Simulation summary

CH3N(ads) on Al3Ta(110) with Al termination | RPBE//rev-vdW-DF2 (remark: the same calculation in rev-vdW-DF2 missed its lab check) | formation energy E_f with respect to gaseous CH4, NH3 and H2: 0.79 eV
Co(iPr-amd) adsorbed on Co/Si-terminated CoSi2(110), iPr-amd: N,N'-diisopropylacetamidinate | r2SCAN+rVV10//rev-vdW-DF2 (remark: the same calculation in rev-vdW-DF2 missed its lab check) | E_f (vs. Co(s), CH4(g), NH3(g), H2(g)): 5.11 eV
CF3C(O)CC(CF3)O/Rh(211) | rev-vdW-DF2 (remark: this method missed its lab check) | formation energy referenced to gas-phase H2O, CH4, HF and H2: 8.87 eV
one F atom replacing one O atom in amorphous In-Zn oxide (In:Zn atomic ratio 1:5), O site, host d(O–Zn) = 1.90, 1.91, 1.92 Å and d(O–In) = 2.30 Å, EF = E_CBM, μ = ½E(F2) and ½E(O2) | HSE06 (relaxed in HSE06) (remark: a learned potential made the glass; not checked against measurements; one site in one model; may include the glass's own relaxation) | formation energy of the defect in the +1 charge state: -0.65 eV
F on O's site in amorphous In-Ga-Zn oxide (In:Ga:Zn = 5:1:6), at an O site originally bonded to Ga at 1.84 Å, In at 2.06 Å, In at 2.16 Å, Fermi level at the conduction band minimum, against ½F2 and ½O2 | DFT (r2SCAN) (remark: a learned potential made the glass; not checked against measurements; one site in one model; in a larger cell the conduction band may take its electrons; includes a lasting rearrangement of the glass) | formation energy of the defect in the -1 charge state: 0.76 eV
interstitial O in amorphous In-Ga-Zn-O with an In:Ga:Zn atomic ratio of 1:3:2, at a site where it rests at charge 0 as a peroxide ion, with O bonded to Zn at 1.98 Å, Zn at 2.07 Å, and O bonded to Ga at 1.85 Å, Ga at 2.13 Å, Fermi level at the conduction band minimum, against ½O2 | DFT (r2SCAN) (remark: a learned potential made the glass; not checked against measurements, and a related check on crystals missed; a single hole may be bound too weakly; one site in one model; includes a lasting rearrangement of the glass) | formation energy of the defect in the -1 charge state: -0.20 eV
CH3NCC(CH2)O adsorbed on Ni-terminated δ-Ni2Si(100) (axes b < a < c) | RPBE//rev-vdW-DF2 (remark: the same calculation in rev-vdW-DF2 missed its lab check) | formation energy referenced to gas-phase CH4, H2O, NH3 and H2: 6.82 eV
single H atom bound to the Ni/Si-terminated NiSi(111) slab already carrying 13.0 extra Si adatoms per nm², supercell area of 1.54 nm² | optB88-vdW//rev-vdW-DF2 (remark: the same calculation in rev-vdW-DF2 missed its lab check on clean surfaces; the search may have missed a lower arrangement of the layer) | E_form (ref. H2(g)): -0.59 eV